- ScLiN2I2 (space group P2_1/c, monoclinic): optB86b-vdW average DOS within approximately ±0.4 eV of the Fermi level 0.338 states/eV per atom
- RhH3 (space group R-3c): GGA-PBE calculated density 6.437 g/cm3, average nearest-neighbor distance 1.703 Å, lattice parameter a 4.194 Å, c-axis lattice parameter 10.77 Å, average nearest-neighbor distance at the 6-coordinate Rh site 1.703 Å